Computed values

- LuYLa2O4Te2 [Amm2]: B3PW91 formation energy referenced to the I4mm phases of LaYO2Te and LaLuO2Te -0.107 meV atom⁻¹